Computed values

## MgGeN2 [I-42d], at 300 K
DFT-r2SCAN results
phononic part of the thermal conductivity: 67 W m-1 K-1
isotopically pure lattice thermal conductivity: 75 W m-1 K-1
phonon thermal conductivity for a grain size of 100 nm: 26 W m-1 K-1
thermal diffusivity α (lattice only): 28 mm²/s
isochoric heat capacity per unit volume: 2.42 MJ/(m³ K)
specific-heat-weighted anharmonic phonon linewidth in percent of frequency: 0.37

## ScInIrO6 [P-31c], at 600 K
DFT-r2SCAN results
phononic part of the thermal conductivity: 4.6 W m-1 K-1
isotopically pure lattice thermal conductivity: 4.6 W m-1 K-1
phonon thermal conductivity for a grain size of 100 nm: 3.3 W m-1 K-1
thermal diffusivity α (lattice only): 1.4 mm²/s
isochoric heat capacity per unit volume: 3.23 MJ/(m³ K)
specific-heat-weighted anharmonic phonon linewidth in percent of frequency: 3.1

## anti-rutile Ti2N
DFT-r2SCAN results
rms displacement of Ti along c at 298 K: 0.054 Å
√⟨u_⊥c²⟩ of Ti at 298 K: 0.060 Å
rms displacement of N along c at 298 K: 0.057 Å
√⟨u_⊥c²⟩ of N at 298 K: 0.061 Å

## WMo2S6 [P3m1, #156]
r2SCAN and r2SCAN+rVV10 results
optical permittivity ε_opt: 10.8
ε_0 − ε_∞: 0.06
refractive index (RI): 3.29
birefringence magnitude: 1.484
reflectivity below the band gap: 0.285
electronic part of the polarisability (α_el): 30.7 Å³ per formula unit

## BiSeI [Pnma]
HSE06 + spin-orbit coupling results
Seebeck coefficient at zero doping and 900 K with 1/τ(E) ∝ DOS(E): -639 μV K⁻¹

## CaMg2ZnF8 [Cmmm, #65], at 600 K
DFT-r2SCAN results
median MFP of heat-carrying phonons: 4.4 nm
median v_g (heat carriers): 3.0 km s⁻¹
median heat-carrier lifetime: 1.3 ps

## Sm2O2(CN2) [P-3m1], at 300 K
DFT-r2SCAN results
lattice thermal conductivity (κ_l) along [100]: 11 W m-1 K-1
phonon thermal conductivity along b: 11 W m-1 K-1
LTC along the c-axis: 5.3 W m-1 K-1

## Fe3TeO8 [P2, #3]
r2SCAN+U results
centroid of the phonon DOS: 383 1/cm
Θ_D from the first moment of the phonon DOS: 735 K
widest phononic band gap: 0 1/cm
zero-point energy correction: 71.2 meV per atom
specific heat capacity at constant volume c_V (T = 298 K): 0.527 J/g·K

## Pb2GeS4 [P21/c]
r2SCAN+rVV10 and r2SCAN results
position of the strongest infrared absorption band: 380 1/cm
integrated IR intensity (strongest peak): 289 km/mol
total IR intensity: 3173 km/mol
max. polar LO freq.: 419 1/cm

## UOBr3 [P42/mnm]
r2SCAN+rVV10 results
average phonon frequency of the U atoms: 132 1/cm
average phonon frequency of the O atoms: 312 1/cm
average phonon frequency of the Br atoms: 100 1/cm

## Ta12MoO33 [C2, #5]
DFT-r2SCAN results
total (electronic + ionic) dielectric constant: 30.7

## SrMn2AsP [I4mm, #107], at 600 K
DFT-r2SCAN results
lattice thermal conductivity along the a axis within a single 100 nm grain: 1.8 W m-1 K-1
intragranular κ_lat along the b axis (grain size 100 nm): 1.8 W m-1 K-1
phonon thermal conductivity in the c direction inside one 100 nm grain: 0.73 W m-1 K-1

## BiTeO4 [Cc, #9]
DFT-r2SCAN results
max. polar LO freq.: 749 1/cm

## BaGaGeH [P3m1, #156], at 600 K
DFT-r2SCAN results
cutoff frequency for 50% of the phonon heat transport in 100 nm grains: 67 1/cm
cutoff frequency for 90% of the phonon heat transport in 100 nm grains: 127 1/cm

## Sr3Mn2O7 [I4/mmm]
r2SCAN+U results
Sr root mean square displacement (1D RMSD) at 298 K: 0.068 Å
Mn root mean square displacement (1D RMSD) at 298 K: 0.051 Å
O root mean square displacement (1D RMSD) at 298 K: 0.078 Å

## Ruddlesden-Popper Sr2ZrO4
DFT-r2SCAN results
shortest Zr–O bond length: 2.06 Å
shortest Sr–O bond length: 2.39 Å